DFT results

gas-phase fragmentation of the InF$_2$Br⁻ anion to InF$_2$⁻ and atomic bromine | ωB97M-V//ωB97X-D3(BJ) (remark: not checked against measurements) | reaction energy for dissociation at 0 K: 2.34 eV
elementary step Al(CH$_3$CH(CH$_2$)CH$_3$)Br$_2$* → Al(CH$_3$CH(CH$_2$)CH$_3$)Br* + Br* over γ-TiAl(110) with Al termination | rev-vdW-DF2 | Al-Br bond length in the transition state (breaking bond): 3.22 Å | magnitude of the imaginary frequency at the transition state in the rigid-slab approximation: 35 cm-1 | net Bader charge of the adsorbate at the transition state: -1.26 e | ZPVE correction to the forward barrier height: 0.00 eV
elementary step CH$_2$NH* → CHNH* + H* at the Al/Ir-terminated (110) surface of IrAl | harmonic transition-state theory on optB88-vdW//rev-vdW-DF2 (remark: the same calculation in rev-vdW-DF2 missed its lab check on barriers) | log10(k$_f$/s⁻¹) at 200 °C: 7.4 | log10(k$_f$/s⁻¹) at 300 °C: 8.4 | log10(k$_f$/s⁻¹) at 400 °C: 9.1 | log10 of the reverse rate constant in s⁻¹ at 300 °C, per site at unit coverages: 4.6 | log₁₀ of the surface reaction probability per collision from the gas phase at 300 °C: 0.0
aqueous conversion of [Ag(NO3)(H2O)3] (distorted tetrahedral, singlet, ligand bound by 1 O) to [Ag(NO3)(H2O)] (linear, singlet, ligand bound by 1 O), balanced by liquid water; ligand, in any protonation state: nitrate | r²SCAN-D4/SMD//B3LYP-D4 with no outer waters (remark: not checked against measurements) | ΔG°(25 °C): -4.7 kJ/mol
HCO(ads) → CO(ads) + H(ads) on the W(110) surface | RPBE//rev-vdW-DF2 (remark: not checked against measurements) | reaction energy at infinite separation of the adsorbed species: -0.18 eV
dissociative (e,2e) ionization of gas-phase Pd(OAc) to Pd⁺ and neutral OAc | PBE0-D3(BJ)//ωB97X-D3(BJ) (remark: not checked against measurements) | thermochemical threshold E$_{th}$(0 K): 11.08 eV
antipolar Pbca-Hf$_{0.5}$Zr$_{0.5}$O$_2$ with 6.25% of the host cations replaced by cerium, clamped to the polar phase's (111) plane at -3% biaxial strain, in its own lowest orientation, one quasi-random Hf15Zr15Ce2O64 cell | PBEsol (remark: not checked against measurements) | shortest lattice parameter of the pseudocubic cell: 4.992 Å | middle pseudocubic lattice parameter: 5.031 Å | longest pseudocubic axis: 5.189 Å
gas-phase reaction BiH2(SiH3) → BiH + SiH4 | CCSD(T)//PBE0-D3(BJ) (remark: not checked against measurements; spin-orbit coupling is treated only roughly) | enthalpy change of the reaction at 298 K: 35.7 kJ/mol